Calculated properties

When a random O atom in amorphous In-Ga-O with In:Ga = 3:1 (defect-free) is calculated with r²SCAN with a full core hole (remark: such values missed their lab check; a learned potential made the glass), the scatter (1σ) of the centroid of the O K-edge absorption (over 32 sites) is 0.26 eV, the centroid of the O K-edge absorption (over 528 to 548 eV, with 1 eV broadening, calibrated to ZnO's measured peak, mean over the 8 sites where it's bonded to 2 In and 1 Ga) is 538.39 eV, the centroid of the O K-edge absorption (over 528 to 548 eV, with 1 eV broadening, calibrated to ZnO's measured peak, mean over the 6 sites where it's bonded to 3 In) is 538.12 eV, the centroid of the O K-edge absorption (over 528 to 548 eV, with 1 eV broadening, calibrated to ZnO's measured peak, mean over the 5 sites where it's bonded to 3 In and 1 Ga) is 538.31 eV, the centroid of the O K-edge absorption (over 528 to 548 eV, with 1 eV broadening, calibrated to ZnO's measured peak, mean over the 6 sites where it's bonded to 4 In) is 538.29 eV and the centroid of the O K-edge absorption (over 528 to 548 eV, with 1 eV broadening, calibrated to ZnO's measured peak, mean over the 6 sites where it's bonded to 1 In and 2 Ga) is 538.54 eV. We ran DFT-r2SCAN on monoclinic Ga₂O₃ (β phase, C2/m) with a substitutional F density of 6.3×10²⁰/cm³ (1.11% of the O lattice sites) (periodically repeated neutral dopants, site with 3 Ga neighbors (1 tetrahedrally coordinated), r2SCAN lattice constants of the pristine host, site symmetry m, no SOC) (remark: not checked against measurements; another form is close in energy, and other methods may prefer it) and found that its band velocity relative to the undoped band's (corrected for the array's band folding, at the Fermi surface) is 1, its spectral weight kept by the unfolded band (at the Fermi surface) is 99 %, its share of the band on F (at the Fermi surface) is 0.4 % and its share of the band on the replaced atom before doping (at the Fermi surface) is 0.6 %. When an Al atom (in C4H10Al; bonded to 2 C, and to O of the surface) of reacted AlEt3 (split into C4H10Al (on O) and C2H5 (on Si)) on dried amorphous SiO₂ substrate with exposed, strained silicon sites and 1.4 × 10¹⁴ free OH groups per cm² (areal coverage of 0.69 per square nanometer) is calculated with r²SCAN ΔSCF on r²SCAN+rVV10 geometries (remark: its lab check passed, but had no case like this; one small patch, and a learned potential made the glass; the surface is metastable, as it has a lower form; its calibration, in a metal, may not carry over; other products may be lower), the core-level Al 2p3/2 binding energy (from the vacuum level of the adsorbate-free surface, calibrated to one measured line) is 79.38 eV. When tricarbonyl(cycloheptatriene)molybdenum adsorbed on a full inhibitor layer of bis(dimethylamino)dimethylsilane (bound by SiMe2(NMe2)2 → SiC4H12N* + C2H6N*; 1.3 per nm²), less one molecule per cell, on bare W(110) (1.48 nm² cell) is calculated with optB88-vdW//r²SCAN+rVV10 (remark: not checked against measurements; the adsorbed molecule has taken so much charge that it has all but reacted), the molecular adsorption energy (negative if bound) is -4.32 eV. When a free-standing Hf₀.₅Zr₀.₅O₂ slab (parent phase: monoclinic P21/c, orientation: (110), cation layers: 8) (alternate-plane Hf/Zr ordering, with in-plane lattice relaxation, areas of the bulk-truncated slab, bare surfaces) is calculated with r²SCAN+rVV10 (remark: not checked against measurements; the k-mesh can miss a band edge), the ionisation energy (mean of both faces) is 6.08 eV, the electron affinity (mean of both faces) is 1.86 eV and the theoretical band gap (counting any surface states) is 4.22 eV. We ran ωB97M-V/SMD//B3LYP-D4 on the aqueous cleavage of the Si-O bond of Si(OH)F2-OSiH3 (a cluster model of SiO2) by HF2⁻ (4 further explicit waters, etchant at 1 mol/L, associative path) (remark: this method missed its lab check; in ωB97M-V/SMD it lies below a neighboring minimum, so is no barrier from that side) and found that its Gibbs energy of the third transition state relative to the separated reactants (H transfer, 25 °C) is -6.4 kJ/mol. We ran HISS on regular Hf-O bond near the a-HfO₂/a-SiO₂ interface (2.1 Å into the amorphous HfO2 from interface 1, total charge 0, reaction: Hf-O + HF → Hf-F + H-O) (remark: one path at one site in one model; the end is hardly a minimum; not checked against measurements) and found that its reverse barrier is 0.03 eV and its reaction energy (final less initial state) is 1.12 eV. We ran PBE0-D3(BJ)/SMD//B3LYP-D4 on Zn–O cleavage by NH₃(aq) in Zn(OH)(H₂O)₂–OZn(OH)(H₂O)₂ (In, Ga, Zn or Sn oxide model cluster, e.g. for IGZO or ITO) (extra explicit waters: 3, etchant: 1 M, path: new group binds to the metal first) (remark: this method missed its lab check; the metal has fewer neighbors than in many solids, so may react far more easily than its film; the metal may hold too few waters; ωB97M-V's barriers on metals are below measured ones; forms with a further bridge, which can be much lower, were left out) and found that its Gibbs energy barrier at 25 °C (largest rise from the reactants or any minimum reached first) is 38.8 kJ/mol and its log10 of the Eyring rate per bond in s⁻¹ (25 °C, 1 mol/L of etchant) is 6.0. When CH3NC(CH3)NC adsorbed on Ir(111) is calculated with RPBE//rev-vdW-DF2 (remark: the same calculation in rev-vdW-DF2 missed its lab check), the formation energy (against CH4(g), NH3(g) and H2(g)) is 5.77 eV. We ran rev-vdW-DF2//r²SCAN+rVV10 on the reaction Co* + 2 Cl* + CH4(g) → Co vacancy + CoCl(CH3)(g) + HCl(g) at a top Co atom (originally bonded to 5 Cl) on CoCl2(10-14) (1.49 nm² cell) (remark: r2SCAN+rVV10 missed its lab check on which materials etch) and found that its overall reaction energy per atom removed is 4.01 eV. We ran HSE06 (partly with r²SCAN force constants) + T-matrix and Boltzmann transport on a nickel substitutional on carbon (Ni_C) in zincblende SiC (charge q = 0, n_def = 1×10²⁰ cm⁻³) (remark: the same calculation in r2SCAN missed its lab check; from a small supercell, whose images affect the defect strongly) and found that its mean phonon-defect scattering rate (2 THz) is 8.4 ns⁻¹, its mean phonon-defect scattering rate (3 THz) is 360 ns⁻¹, its mean phonon-defect scattering rate (4 THz) is 470 ns⁻¹, its mean phonon-defect scattering rate (6 THz) is 230 ns⁻¹, its mean phonon-defect scattering rate (8 THz) is 170 ns⁻¹ and its mean phonon-defect scattering rate (12 THz) is 150 ns⁻¹. We ran DFT-r2SCAN on O-site vacancy in amorphous quaternary In–Ga–Zn–O, In:Ga:Zn = 2:3:1 (averaged over oxygen sites bound to 1 indium, 2 gallium and 1 zinc atoms) (remark: a learned potential made the glass; not checked against measurements) and found that its energy relative to the average O site (charge +2) is -0.07 eV. We ran DFT (LDA) on perovskite CaTiO3 ((111) film clamped to the lattice of SrRuO3, space group Pc, pseudocubic axes a ≤ b ≤ c, single domain at 0 K and fixed strain) (remark: the same calculation in r2SCAN+rVV10 missed its lab check; seems to include a switch that may be irreversible; the cell is polar, so this may be a frozen ferroelectric's response; r2SCAN+rVV10 overestimates undoped CaTiO3's permittivity) and found that its permittivity between fields of ±1 MV/cm (normal to the film) is 235, its polarization induced by 1 MV/cm (normal to the film, in the stiffer sense) is 19.23 μC/cm² and its energy density stored at 1 MV/cm (normal to the film, in the stiffer sense) is 9.48 J/cm³. We ran RPBE//rev-vdW-DF2 on CCN* → CN* + C* on Si-terminated NbSi₂(10-12) (remark: the surface itself rearranges) and found that its activation barrier from the adsorbed reactant is 1.44 eV. We ran DFT-r2SCAN on a freestanding [100]-oriented nanowire, 1.17 nm in diameter, of IrAl (Pm-3m, #221) (24-atom Al₁₂Ir₁₂ repeat unit) and found that its share of the bulk's bonds lost in the ideal cut (bonds of up to 3.11 Å) is 22 % and its share of undercoordinated atoms in the ideal cut is 67 %. When CH₃C(CH)NH₂* on Si-terminated CoSi₂(111) is calculated with rev-vdW-DF2, the shortest bond from adsorbate C to surface Si is 1.86 Å, the shortest bond from adsorbate C to surface Co is 2.17 Å, the longest C-C bond length within the adsorbate is 1.50 Å and the C-N bond length within the adsorbate is 1.33 Å. We ran scalar-relativistic r²SCAN on a two-atom system of uncharged He and Sr in free space (lowest electronic state found, unrestricted calculation) and found that its net number of unpaired spins (0.7 Å apart) is 0.00, its net number of unpaired spins (0.8 Å apart) is 0.00, its net number of unpaired spins (0.9 Å apart) is 0.00, its net number of unpaired spins (1 Å apart) is 0.00, its net number of unpaired spins (1.1 Å apart) is 0.00 and its net number of unpaired spins (1.2 Å apart) is 0.00. We ran DFT-r2SCAN on Mo (Im-3m, #229) (shear plane (112), shear direction [-1-11], remaining stresses zero) (remark: this method missed its lab check) and found that its ideal shear strength (first peak of the true stress) is 16.5 GPa and its ratio of the ideal strength to the shear modulus is 0.122. When polar o-HfO₂ co-doped on the cation sublattice with Si (3.12%) and Ti (3.12%) (fully relaxed, one Hf₃₀SiTiO₆₄ special quasirandom structure (SQS), single-domain, x_1 along the long axis and x_3 along P, with P referenced to fluorite) is calculated with DFT (LDA) (remark: not checked against measurements), the elastic constant C44 is 86 GPa, the elastic constant C55 is 82 GPa and the elastic constant C66 is 124 GPa. We ran r²SCAN+rVV10 on an N atom (bonded to H and 2 C) of gaseous N,N'-diisopropylacetamidine (HiPr-amd) (isolated-molecule calculation) and found that its bond length N-H is 1.01 Å, its shortest bond length N-C is 1.37 Å and its longest bond length N-C is 1.46 Å. When a surface Hf atom (bonded to 6 O, and to N of the adsorbate; 0.9 Å below the adsorbate-free surface's top heavy atom) beside reacted SiMe2(NMe2)2 (split into C4H12NSi (on Hf and O) and C2H6N (on Hf)) on clean (-111) face of HfO₂ in the monoclinic phase (areal coverage of 0.76 per square nanometer) is calculated with HSE06 ΔSCF on r²SCAN+rVV10 geometries (remark: its lab check passed, but had no case like this; its calibration, in a metal, may not carry over; other products may be lower; less sure for a transition metal in a compound), the core-level Hf 4f7/2 binding energy (from the vacuum level of the adsorbate-free surface, calibrated to one measured line) is 21.85 eV. We ran DFT-r2SCAN on the Σ13 (510)[001] symmetric tilt grain boundary in θ-CuAl2 (remark: may include another fault beside the boundary; a lower structure may exist) and found that its shortest Al-Al distance is 2.63 Å, its shortest Al-Cu distance is 2.35 Å and its shortest Cu-Cu distance is 2.38 Å. We ran DFT-r2SCAN on (111) cleavage with Hf replacing Al atoms at the fracture plane in Al (Fm-3m, #225) (hafnium sheet concentration 3.63/nm², equivalent to 1 in every 4 primitive planar cells, neutral supercell, split at an interlayer distance of 2.30 Å) (remark: not checked against measurements) and found that its change in the rigid work of separation per Hf atom (from the pure crystal's) is 0.40 eV, its peak traction (in rigid separation) is 14.6 GPa and its relative change in the peak traction (from the pure crystal's) is 7.6 %. We ran r²SCAN+rVV10 on tetragonal (P42/nmc) Hf₀.₂₅Zr₀.₇₅O₂ with uncompensated O vacancies on 3.12% of the O sites (stress-free, Zr₂₄Hf₈O₆₂ SQS supercell, one configuration) (remark: this method missed its lab check) and found that its energy relative to the polar Pca21 phase is 31.3 meV per formula unit.